In$_3$P$_2$Sb (space group Pm)
functional: PET-OMat-S (machine-learned potential)
Voigt–Reuss–Hill shear modulus: 26.19 GPa
modulus of elasticity (Hill average): 66.36 GPa
ω$_{max}$(Γ) of the simulation cell: 299.6 cm⁻¹

In3Ga2PAs4 (space group R3m)
functional: PET-OMat-S (machine-learned potential)
Voigt–Reuss–Hill shear modulus: 28.38 GPa
modulus of elasticity (Hill average): 72.07 GPa
C$_{11}$: 94.25 GPa
C$_{12}$: 32.65 GPa
C$_{13}$: 27.55 GPa
C$_{33}$: 105.5 GPa

PtPdGeSi (space group P21/m)
functional: PET-MAD-S 1.6 (machine-learned potential)
Voigt–Reuss–Hill shear modulus: 60.24 GPa
modulus of elasticity (Hill average): 158.1 GPa
Poisson's ratio ν$_H$ in the Hill approximation: 0.312
longitudinal sound speed in the polycrystalline material: 4.549 km/s
transverse elastic wave velocity in the polycrystal: 2.378 km/s
Debye temperature Θ$_D$ from the average sound velocity: 316.5 K

In$_3$GaPSbAs$_2$ (space group Pm)
functional: PET-OMAD-S (machine-learned potential)
Voigt–Reuss–Hill shear modulus: 25.18 GPa
modulus of elasticity (Hill average): 65.36 GPa
ω$_{max}$(Γ) of the simulation cell: 309.0 cm⁻¹
excess enthalpy over a mechanical mixture of Pmm2 In$_3$GaPAs$_3$ and Pmm2 In$_3$GaPSb$_3$: 11.24 meV per atom
Poisson's ratio ν$_H$ in the Hill approximation: 0.298
Vickers hardness H$_V$ from an empirical formula: 3.802 GPa